r²SCAN+rVV10//rev-vdW-DF2 gives SiHCl2 adsorbed on Si-terminated tetragonal WSi2(112) precovered with 14.5 F per nm² (1.24 nm² cell) (remark: the same calculation in rev-vdW-DF2 missed its lab check on clean surfaces; the surface itself rearranges; the layer rearranges into a higher form than its reference, and a lower one may exist; an adsorbed state may be short-lived; the layer has a lower arrangement that the search missed; may include a further rebuilding of the surface) an adsorption energy difference from the bare surface (positive if weaker) of 0.72 eV.
LAK with a full core hole on r²SCAN geometries gives an O atom (neighbours Zn at 1.99 Å (which has 4 O), In at 2.09 Å (5 O), In at 2.18 Å (6 O)) in amorphous In-Zn oxide (In:Zn = 1:2) (defect-free, quenched sample 1, 1 eV broadening, energy scale calibrated to ZnO's measured peak) (remark: such values missed their lab check; a learned potential made the glass) a photon energy at which the O K-edge absorption cross section first reaches 0.25 Mb of 531.24 eV, an O K-edge XAS centroid (528–548 eV) of 538.15 eV, a position of the 1st of 2 absorption peaks at the O K edge of 533.1 eV and an O K-edge XAS peak position (peak 2 of 2) of 538.7 eV.